DFT results

| compound | space group | experimental value | theory | ΔE_f [eV/atom] |
|---|---|---|---|---|
| Tl3Ag5Te4 | Pm | - | DFT (PBE) | -0.1 |
| RbZr2N3 | I4/mmm | - | r2SCAN meta-GGA | -1.5 |
| Cr6CSb2N | Fm-3m | - | DFT (PBE) | 0.0 |
| triclinic Ag1 F9 Ta1 | P1 | - | r2SCAN+rVV10 | -2.3 |
| OsSbS | P21/c | - | DFT (PBE) | -0.2 |
| monoclinic copper metavanadate (CuV2O6) | Pm | - | r2SCAN+U | -1.9 |
| monoclinic Ba1 O6 Si2 Sr1 | C2/c | - | r2SCAN meta-GGA | -3.2 |
| CoF3 | Immm | CoF3 (R-3c): formation enthalpy = -790 kJ/mol (298 K) | r2SCAN+U | -2.1 |